DFT results

formula	symmetry	functional	remark	energy of mixing ΔE_mix (reference states: InGa2Al3P6 and InGa2Al3As6, both in space group Cm) [meV/atom]
InGa2Al3As2P4	P1	DFT-r2SCAN	doubtful: it includes the strain energy of another functional's geometry	5.174